DFT results

[our DFT code (r2SCAN)] Al-doped 4H-SiC (10^20.2 cm⁻³) grown at 2200 °C with an anion share of 1: log10 of the holes per cm³ = 19.77, acceptor level = 0.160 eV, supersaturation = -0.480 eV
[VASP (PBEsol with hybrid band edges)] SnSe (dopant: Na, doping density: 10^18/cm³, growth: 340 °C at anion share 1): log10 of the holes per cm³ = 18.35, supersaturation = -0.351 eV
[VASP (PBEsol with hybrid band edges)] BAs doped to 10^18.85 cm⁻³ with beryllium, grown at 900 °C in 10^−1 bar of hydrogen with the anion chemical potential a fraction 0.5 of the way from the anion-poor to the anion-rich limit, and subsequently annealed at 700 °C: log10 of the holes per cm³ = 18.85, supersaturation = -0.175 eV
[our DFT code (r2SCAN)] GaAs (dopant: Zn, doping density: 10^17/cm³, growth: 800 °C at anion share 0): log10 of the holes per cm³ = 17.44, log10 of the solubility per cm³ = 19.81, supersaturation = -0.970 eV
[VASP (PBEsol with hybrid band edges)] MoS2:Nb (20% WS2, [Nb] = 10^17.5 cm⁻³, growth temperature 1025 °C, anion share 0.7): log10 of the holes per cm³ = 16.71, log10 of the solubility per cm³ = 20.46, supersaturation = -1.35 eV
[HSE (33% exact exchange) defect energies in mass action] CdTe doped with copper (10^19.5 cm⁻³) and sulfur (10^19 cm⁻³) at a growth temperature of 800 °C and an anion share of 1: log10 of the holes per cm³ = 18.80, log10 of the compensating charge per cm³ = 18.1, supersaturation = -0.192 eV
[VASP (PBEsol)] crystal of silicon grown at 1200 °C with gallium impurities at a density of 10^19.3 cm⁻³: log10 of the holes per cm³ = 19.30, acceptor level = 0.0362 eV, log10 of the compensating charge per cm³ = 14.03, log10 of the solubility per cm³ = 20.35, supersaturation = -0.367 eV
[HSE06 defect energies with mass action] MoS2 (dopant: Nb, doping density: 10^18.3/cm³, growth: 480 °C at anion share 0): log10 of the holes per cm³ = 17.35, supersaturation = -0.133 eV
[VASP (PBEsol with hybrid band edges)] GaSe (dopant: Zn, doping density: 10^18.5/cm³, growth: 900 °C at anion share 0.7): log10 of the holes per cm³ = 15.33, log10 of the compensating charge per cm³ = 18.23, log10 of the solubility per cm³ = 18.59, supersaturation = -0.0355 eV
[VASP (PBEsol with hybrid band edges)] GaP doped to 10^18.4 cm⁻³ with magnesium, grown at 950 °C in 10^−1 bar of hydrogen with the anion chemical potential a fraction 0.5 of the way from the anion-poor to the anion-rich limit, and subsequently annealed at 550 °C: log10 of the holes per cm³ = 18.24, acceptor level = 0.0392 eV, supersaturation = 0.0953 eV
[our DFT code (r2SCAN)] CuInS2 (dopant: Li, doping density: 10^18.6/cm³, growth: 950 °C at anion share 1 and Cu share 1): log10 of the holes per cm³ = 21.02, log10 of the compensating charge per cm³ = 17.92, supersaturation = -1.08 eV
[HSE (33% exact exchange) defect energies in mass action] GaAs, doped with 10^20.18 cm⁻³ Be, grown at 900 °C with anion share 0.6: log10 of the holes per cm³ = 20.16, supersaturation = 0.0294 eV
[HSE (33% exact exchange) defect energies in mass action] ZnTe (dopant: P, doping density: 10^19.87/cm³, growth: 1000 °C at anion share 0.2): log10 of the holes per cm³ = 19.77, log10 of the compensating charge per cm³ = 18.96, supersaturation = 0.0653 eV
[VASP (PBEsol with hybrid band edges)] SnS (dopant: Li, doping density: 10^17/cm³, growth: 700 °C at anion share 1): log10 of the holes per cm³ = 19.87, log10 of the compensating charge per cm³ = 14.64
[HSE06 defect energies with mass action] WSe2 (dopant: Nb, doping density: 10^19.6/cm³, growth: 1100 °C at anion share 0.3): log10 of the holes per cm³ = 18.76, log10 of the solubility per cm³ = 21.03, supersaturation = -0.931 eV
[VASP (PBEsol with hybrid band edges)] SnO (dopant: Na, doping density: 10^19.55/cm³, growth: 270 °C at anion share 1): log10 of the holes per cm³ = 19.41, log10 of the compensating charge per cm³ = 13.8
[VASP (PBEsol with hybrid band edges)] germanium containing 10^20.45 gallium atoms per cm³, grown in a 10^−4 bar hydrogen atmosphere at 700 °C and then heat-treated at 600 °C: log10 of the holes per cm³ = 20.45, acceptor level = 0.00817 eV
[VASP (PBEsol)] ZnTe (dopant: Li, doping density: 10^19.7/cm³, growth: 1000 °C at anion share 0.2): log10 of the holes per cm³ = 19.43, acceptor level = 0.0447 eV, log10 of the compensating charge per cm³ = 18.9, log10 of the solubility per cm³ = 21.09, supersaturation = -0.259 eV
[HSE (25% exact exchange in Si, 33% in Ge) defect energies with mass action] silicon alloyed with 28% germanium and grown at 700 °C with 10^19.45 gallium atoms per cubic centimeter: log10 of the holes per cm³ = 19.45, supersaturation = -0.0297 eV
[our DFT code (r2SCAN)] InSe (dopant: Cd, doping density: 10^17.55/cm³, growth: 650 °C at anion share 1): log10 of the holes per cm³ = 17.41, log10 of the compensating charge per cm³ = 14.86, log10 of the solubility per cm³ = 17.59, supersaturation = -0.00763 eV
[VASP (PBEsol with hybrid band edges)] CuScO2, doped with 10^19.4 cm⁻³ Mg, grown at 600 °C with anion share 1 and copper share 0.5 and 10^−1.5 bar of hydrogen, annealed at 600 °C (remark: hydrogen from H2 or its compound with the anion, whichever gives it the lower chemical potential): log10 of the holes per cm³ = 16.44, log10 of the compensating charge per cm³ = 19.36, supersaturation = -0.200 eV